DFT results

formula  symmetry  system  functional  remark  result
amorphous In-Ga-Zn oxide (In:Ga:Zn = 2:1:3)  -  In atom (with a share of the trapped electrons; neighbours O at 2.05, 2.20, 2.39 and 2.41 Å; nearest metal In at 2.88 Å; 1.31 Å from the defect) at an O vacancy (charge 0; the missing O was bonded to 2 In and 2 Zn; nearest metals In at 1.3 Å, Zn at 2.1 Å, In at 2.4 Å, Zn at 3.1 Å and Zn at 3.1 Å)  r²SCAN ΔSCF  not checked against measurements; a learned potential made the glass  ΔE_B(In 3d) with respect to the pristine-film In average -0.29 eV
amorphous In-Zn oxide (In:Zn = 1:5)  -  In atom (with a share of the trapped electrons; neighbours O at 2.11, 2.21, 2.21 and 2.57 Å; nearest metal Zn at 2.55 Å; 3.24 Å from the defect) at interstitial H (charge -1; as a hydroxyl; nearest metals Zn at 2.4 Å, Zn at 2.4 Å, Zn at 2.7 Å, Zn at 2.7 Å and Zn at 3.0 Å)  r²SCAN ΔSCF  not checked against measurements; a learned potential made the glass; it may ionize in a larger cell; metals trap two of the electrons, and in HSE06 such forms are almost never as stable as charge +1; includes a lasting rearrangement of the glass; without the cell's charged background, about 0.2 eV higher per unit of positive charge  ΔE_B(In 3d) with respect to the pristine-film In average -0.32 eV
amorphous oxide with a metal composition of In:Ga:Zn = 3:1:1  -  In atom (with a share of the trapped electrons; neighbours O at 2.16, 2.18, 2.31 and 2.57 Å; nearest metal Zn at 2.68 Å; 2.62 Å from the defect) at an O vacancy holding one H (charge -1; as H on metal; the missing O was bonded to 2 In and 2 Zn; nearest metals Zn at 1.8 Å, Zn at 1.9 Å, In at 2.1 Å, In at 2.6 Å and Zn at 3.7 Å)  LAK ΔSCF on r²SCAN geometries  not checked against measurements; a learned potential made the glass; it may ionize in a larger cell; metals trap two of the electrons, and in HSE06 such forms are almost never as stable as charge +1; without the cell's charged background, about 0.2 eV higher per unit of positive charge  ΔE_B(In 3d) with respect to the pristine-film In average -0.71 eV
amorphous oxide with a metal composition of In:Ga:Zn = 1:1:2  -  In atom (with a share of the trapped electrons; neighbours O at 2.17, 2.19, 2.25, 2.43 and 2.57 Å; nearest metal Zn at 2.69 Å; 1.89 Å from the defect) at an O vacancy (charge 0; the missing O was bonded to 2 In and 2 Zn; nearest metals Zn at 1.6 Å, In at 1.9 Å, In at 2.4 Å, Zn at 2.6 Å and Ga at 3.3 Å)  r²SCAN ΔSCF  not checked against measurements; a learned potential made the glass  ΔE_B(In 3d) with respect to the pristine-film In average -0.07 eV
amorphous indium-gallium oxide (3:1 In:Ga)  -  In atom (neighbours O at 2.08, 2.13, 2.17, 2.19, 2.42 and 2.44 Å; nearest metal In at 3.27 Å; 2.18 Å from the defect) at an O vacancy (charge +2; the missing O was bonded to 4 In; nearest metals In at 2.1 Å, In at 2.2 Å, In at 2.4 Å, In at 2.6 Å and In at 3.5 Å)  r²SCAN ΔSCF  not checked against measurements; a learned potential made the glass; the structure isn't a minimum in HSE06; without the cell's charged background, about 0.2 eV higher per unit of positive charge  ΔE_B(In 3d) with respect to the pristine-film In average 0.35 eV
amorphous HfO2 on amorphous InGaZn4O7  -  In atom (bonded to 4 O at 2.15 to 2.28 Å; 1.9 Å from the defect's centre; 4.1 Å into the amorphous InGaZn4O7 from the interface) at an O vacancy (charge 0; 5.5 Å into the amorphous InGaZn4O7 from the interface) in a stack  HSE06 ΔSCF  atoms' shifts narrowly missed their lab check; one small model of the interface  E_B(In 3d, with defect) − E_B(In 3d, same atom without defect) -0.13 eV
a-Al2O3/a-InGa3Zn2O8 stack  -  In atom (bonded to 5 O at 2.00 to 2.23 Å; 2.8 Å from the defect's centre; 1.6 Å into the amorphous InGa3Zn2O8 from the interface) at an O vacancy with added 2 H (charge +4; 0.4 Å into the amorphous Al2O3 from the interface) in a stack  HSE06 ΔSCF  atoms' shifts narrowly missed their lab check; one small model of the interface; includes a wider rearrangement of the stack; an unsure alignment; the passivant doesn't stay bonded at the defect  In 3d BE shift (reference: mean peak position inside the amorphous InGa3Zn2O8, defect absent) 1.14 eV
amorphous In-Ga oxide (In:Ga = 1:1)  -  In atom (with a share of the trapped electrons; neighbours O at 2.07, 2.18, 2.28 and 2.38 Å; nearest metal Ga at 2.72 Å; 1.48 Å from the defect) at an O vacancy holding one H (charge -1; as H on metal; the missing O was bonded to 1 In and 3 Ga; nearest metals In at 1.5 Å, Ga at 1.7 Å, Ga at 2.1 Å, Ga at 2.7 Å and Ga at 3.0 Å)  r²SCAN ΔSCF  not checked against measurements; a learned potential made the glass; metals trap two of the electrons, and in HSE06 such forms are almost never as stable as charge +1; includes a lasting rearrangement of the glass; without the cell's charged background, about 0.2 eV higher per unit of positive charge  ΔE_B(In 3d) with respect to the pristine-film In average -0.62 eV
amorphous In-Ga-Zn oxide (In:Ga:Zn = 5:1:3)  -  In atom (with a share of the trapped electrons; neighbours O at 2.08, 2.12, 2.17 and 2.59 Å; nearest metal In at 3.03 Å; 1.7 Å from the defect) at an O vacancy (charge 0; the missing O was bonded to 2 In, 1 Ga and 1 Zn; nearest metals In at 1.7 Å, In at 1.9 Å, Zn at 2.6 Å, Ga at 3.2 Å and Ga at 3.3 Å)  HSE06 ΔSCF on r²SCAN geometries  not checked against measurements; a learned potential made the glass  ΔE_B(In 3d) with respect to the pristine-film In average -0.25 eV
amorphous In-Ga-Zn oxide (In:Ga:Zn = 3:2:1)  -  nearest metal to an H on metal at an O vacancy holding one H (charge +1)  r²SCAN ΔSCF  not checked against measurements; a learned potential made the glass; without the cell's charged background, about 0.2 eV higher per unit of positive charge; some sites include a lasting rearrangement of the glass  In 3d XPS binding-energy shift from the element's average in the defect-free film (lowest of 10 sites occupied by In) -0.25 eV; In 3d chemical shift with respect to the average In 3d binding energy in the defect-free film, highest of 10 sites where that atom is indium 0.81 eV; chemical shift of the In 3d binding energy with respect to its average in the defect-free film, averaged over the 4 In atoms bound to 4 O and 1 H 0.22 eV; chemical shift of the In 3d binding energy with respect to its average in the defect-free film, averaged over the 6 In atoms bound to 5 O and 1 H 0.01 eV
amorphous indium-gallium oxide (2:1 In:Ga)  -  nearest metal to an H on metal at an O vacancy holding two H (charge 0)  HSE06 ΔSCF on r²SCAN geometries  not checked against measurements; a learned potential made the glass; some sites aren't minima in HSE06; some sites include a lasting rearrangement of the glass  In 3d binding energy minus its mean value in the defect-free film (averaged over 7 In sites) 0.03 eV; In 3d XPS binding-energy shift from the element's average in the defect-free film (lowest of 7 sites occupied by In) -0.22 eV; In 3d chemical shift with respect to the average In 3d binding energy in the defect-free film, highest of 7 sites where that atom is indium 0.43 eV; intersite spread in the chemical shift of the In 3d photoelectron binding energy (1σ, restricted to the 7 sites where that atom is In) 0.24 eV; chemical shift of the In 3d binding energy with respect to its average in the defect-free film, averaged over the 3 In atoms bound to 4 O and 1 H -0.13 eV; chemical shift of the In 3d binding energy with respect to its average in the defect-free film, averaged over the 4 In atoms bound to 5 O and 1 H 0.15 eV
amorphous oxide with a metal composition of In:Ga:Zn = 1:2:1  -  In atom (neighbours O at 2.03, 2.05, 2.07 and 2.07 Å; nearest metal Zn at 3.27 Å; 2.26 Å from the defect) at an O vacancy (charge +2; the missing O was bonded to 2 In, 1 Ga and 1 Zn; nearest metals Ga at 2.1 Å, In at 2.3 Å, Zn at 2.6 Å, In at 3.1 Å and Zn at 3.3 Å)  LAK ΔSCF on r²SCAN geometries  not checked against measurements; a learned potential made the glass; without the cell's charged background, about 0.2 eV higher per unit of positive charge  ΔE_B(In 3d) with respect to the pristine-film In average 0.55 eV
amorphous oxide with a metal composition of In:Ga:Zn = 1:4:1  -  In atom (with a share of the trapped electrons; neighbours O at 2.12, 2.20, 2.34 and 2.50 Å; nearest metal Ga at 2.67 Å; 1.83 Å from the defect) at an O vacancy holding one H (charge -1; as H on metal; the missing O was bonded to 1 In, 1 Ga and 1 Zn; nearest metals Ga at 1.5 Å, In at 1.8 Å, Zn at 2.3 Å, In at 3.4 Å and Ga at 3.6 Å)  r²SCAN ΔSCF  not checked against measurements; a learned potential made the glass; metals trap two of the electrons, and in HSE06 such forms are almost never as stable as charge +1; without the cell's charged background, about 0.2 eV higher per unit of positive charge  ΔE_B(In 3d) with respect to the pristine-film In average -0.42 eV
a-Al2O3/a-InGaZnO4 stack  -  In atom (bonded to 4 O at 2.11 to 2.21 Å; 2.6 Å from the defect's centre; 0.4 Å into the amorphous Al2O3 from the interface) at an O vacancy with added 2 F (charge 0; 2.3 Å into the amorphous Al2O3 from the interface) in a stack  PBEsol ΔSCF on HSE06 geometries  atoms' shifts narrowly missed their lab check; one small model of the interface; the band offset between the layers probably has the wrong sign  In 3d BE shift (reference: mean peak position inside the amorphous InGaZnO4, defect absent) 0.60 eV; initial-state term of the In 3d XPS chemical shift, measured from the mean peak position within the amorphous InGaZnO4 layer of the model without the defect 0.48 eV; screening contribution to the In 3d binding-energy shift with respect to the average inside the a-InGaZnO4 without the defect 0.12 eV
InGaZnO4 in the amorphous phase  -  metal with a share of the trapped electrons at interstitial H (charge -1; with two electrons trapped on metals)  LAK ΔSCF on r²SCAN geometries  not checked against measurements; a learned potential made the glass; without the cell's charged background, about 0.2 eV higher per unit of positive charge; some sites may ionize in a larger cell; some sites aren't minima in HSE06; most sites include a lasting rearrangement of the glass; most sites are probably less stable than at charge +1  In 3d binding energy minus its mean value in the defect-free film (averaged over 68 In sites) -0.46 eV; In 3d XPS binding-energy shift from the element's average in the defect-free film (lowest of 68 sites occupied by In) -1.15 eV; In 3d chemical shift with respect to the average In 3d binding energy in the defect-free film, highest of 68 sites where that atom is indium 0.40 eV; In 3d core-level shift (CLS) averaged over the 19 sites with 3 O as bonded neighbours and referenced to the mean In binding energy in the defect-free film -0.33 eV
amorphous In-Zn oxide (In:Zn = 2:1)  -  In atom (neighbours O at 2.03, 2.07, 2.15, 2.22 and 2.37 Å; nearest metal In at 3.24 Å; 2.33 Å from the defect) at an O vacancy (charge +2; the missing O was bonded to 3 In; nearest metals In at 2.3 Å, In at 2.7 Å, In at 2.8 Å, Zn at 2.9 Å and Zn at 3.0 Å)  HSE06 ΔSCF on r²SCAN geometries  not checked against measurements; a learned potential made the glass; includes a lasting rearrangement of the glass; without the cell's charged background, about 0.2 eV higher per unit of positive charge  ΔE_B(In 3d) with respect to the pristine-film In average 0.26 eV
amorphous oxide with a metal composition of In:Ga:Zn = 2:1:2  -  In atom (with a share of the trapped electrons; neighbours O at 2.19, 2.20, 2.40 and 2.43 Å; nearest metal Zn at 2.85 Å; 1.94 Å from the defect) at an O vacancy (charge 0; the missing O was bonded to 1 In and 3 Zn; nearest metals Zn at 1.5 Å, In at 1.9 Å, Zn at 2.3 Å, Zn at 2.5 Å and Zn at 3.7 Å)  r²SCAN ΔSCF  not checked against measurements; a learned potential made the glass  ΔE_B(In 3d) with respect to the pristine-film In average -0.13 eV
amorphous In-Ga oxide (In:Ga = 1:2)  -  In atom (with a share of the trapped electrons; neighbours O at 2.15, 2.21, 2.28 and 2.63 Å; nearest metal In at 2.77 Å; 3.51 Å from the defect) at interstitial H (charge -1; as a hydroxyl; nearest metals Ga at 2.4 Å, Ga at 2.4 Å, Ga at 2.5 Å, Ga at 2.7 Å and In at 2.9 Å)  LAK ΔSCF on r²SCAN geometries  not checked against measurements; a learned potential made the glass; metals trap two of the electrons, and in HSE06 such forms are almost never as stable as charge +1; includes a lasting rearrangement of the glass; without the cell's charged background, about 0.2 eV higher per unit of positive charge  ΔE_B(In 3d) with respect to the pristine-film In average -0.33 eV
amorphous oxide with a metal composition of In:Ga:Zn = 2:1:1  -  In atom (with a share of the trapped electrons; neighbours O at 2.11, 2.18, 2.24, 2.33 and 2.38 Å; nearest metal Ga at 2.65 Å; 1.95 Å from the defect) at an O vacancy with one H 2.9 Å away (charge -1; as H on metal; the missing O was bonded to 2 In, 1 Ga and 1 Zn; the metals nearest to the vacant site are Ga at 1.6 Å, In at 1.9 Å, Zn at 2.3 Å, In at 2.3 Å and Zn at 3.0 Å)  r²SCAN ΔSCF  not checked against measurements; a learned potential made the glass; it may ionize in a larger cell; metals trap two of the electrons, and in HSE06 such forms are almost never as stable as charge +1; without the cell's charged background, about 0.2 eV higher per unit of positive charge  ΔE_B(In 3d) with respect to the pristine-film In average -0.68 eV
wurtzite GaN  P63mc  F on N's site next to In on Ga's site, charge 0, atom: In with 3 N at 2.17 to 2.19 Å, 1 F at 2.74 Å and 1 Ga at 2.80 Å, part of the defect  PBEsol ΔSCF on r²SCAN geometries  such values missed their lab check, which had only other elements  In 3d core-level binding energy shift relative to substitutional In on the Ga site in charge state 0 -0.48 eV
amorphous indium-zinc oxide (1:1 In:Zn)  -  In atom (with a share of the trapped electrons; neighbours O at 2.12, 2.22, 2.29 and 2.38 Å; nearest metal Zn at 2.84 Å; 1.95 Å from the defect) at an O vacancy with one H 3.6 Å away (charge -1; as H on metal; the missing O was bonded to 1 In and 3 Zn; the metals nearest to the vacant site are In at 2.0 Å, Zn at 2.1 Å, In at 2.4 Å, In at 2.6 Å and Zn at 3.1 Å)  r²SCAN ΔSCF  not checked against measurements; a learned potential made the glass; it may ionize in a larger cell; metals trap two of the electrons, and in HSE06 such forms are almost never as stable as charge +1; without the cell's charged background, about 0.2 eV higher per unit of positive charge  ΔE_B(In 3d) with respect to the pristine-film In average -0.63 eV
amorphous indium-zinc oxide (5:1 In:Zn)  -  In atom (with a share of the trapped electrons; neighbours O at 2.10, 2.17 and 2.21 Å; nearest metal In at 2.82 Å; 3.06 Å from the defect) at interstitial H (charge -1; as a hydroxyl; nearest metals In at 2.6 Å, In at 2.8 Å, In at 2.8 Å, In at 2.8 Å and In at 2.8 Å)  r²SCAN ΔSCF  not checked against measurements; a learned potential made the glass; it may ionize in a larger cell; metals trap two of the electrons, and in HSE06 such forms are almost never as stable as charge +1; includes a lasting rearrangement of the glass; without the cell's charged background, about 0.2 eV higher per unit of positive charge  ΔE_B(In 3d) with respect to the pristine-film In average -0.29 eV
amorphous oxide with a metal composition of In:Ga:Zn = 2:3:1  -  In atom (with a share of the trapped electrons; neighbours O at 2.09, 2.27, 2.30, 2.46 and 2.50 Å; nearest metal In at 2.85 Å; 2.3 Å from the defect) at an O vacancy (charge 0; the missing O was bonded to 3 In and 1 Ga; nearest metals In at 1.7 Å, In at 2.3 Å, Ga at 2.5 Å, Ga at 2.8 Å and In at 2.8 Å)  LAK ΔSCF on r²SCAN geometries  not checked against measurements; a learned potential made the glass  ΔE_B(In 3d) with respect to the pristine-film In average -0.53 eV
amorphous In-Ga-Zn oxide (In:Ga:Zn = 5:1:6)  -  In atom (with a share of the trapped electrons; neighbours O at 2.08, 2.11 and 2.18 Å; nearest metal In at 2.96 Å; 1.5 Å from the defect) at an O vacancy (charge 0; the missing O was bonded to 3 In; nearest metals In at 1.5 Å, In at 2.2 Å, In at 2.6 Å, In at 3.5 Å and Zn at 3.5 Å)  LAK ΔSCF on r²SCAN geometries  not checked against measurements; a learned potential made the glass; includes a lasting rearrangement of the glass  ΔE_B(In 3d) with respect to the pristine-film In average -0.24 eV
a-HfO2/a-In3GaZn2O8 stack  -  In atom (bonded to 5 O at 2.00 to 2.28 Å; 3.6 Å from the defect's centre; 2.9 Å into the amorphous In3GaZn2O8 from the interface) at N on O's site with added H (charge +5; spin moment 1 μB; 1.8 Å into the amorphous In3GaZn2O8 from the interface) in a stack  HSE06 ΔSCF  atoms' shifts narrowly missed their lab check; one small model of the interface; the mean of any spin-split line; includes a wider rearrangement of the stack; atoms move off their sites  In 3d BE shift (reference: mean peak position inside the amorphous In3GaZn2O8, defect absent) 0.71 eV